Simulation summary

| compound | symmetry | method | result |
|---|---|---|---|
| RuMnLaSrO6 | Pc, No. 7 | r2SCAN+U | Sr-site Vzz -4.50 ×10²¹ V/m²; η of the EFG at Sr 0.65; absolute value of eQV_zz/h at the strontium nucleus 33.2 MHz; frequency of the uppermost Sr NQR line 5.34 MHz; La-site Vzz -10.0 ×10²¹ V/m²; η of the EFG at La 0.47 |
| PdRh4Nb3 | Pmma, No. 51 | DFT (r2SCAN) | Pd-site Vzz -5.77 ×10²¹ V/m²; η of the EFG at Pd 0.28; absolute value of eQV_zz/h at the palladium nucleus 92.1 MHz; frequency of the uppermost Pd NQR line 27.2 MHz |